SevenNet-l3i5 (machine-learned potential) gives a neutral He interstitial in Fe15Co (Pm-3m) (32-atom cell, Fe-rich) an E$_{form}$ of 3.20 eV.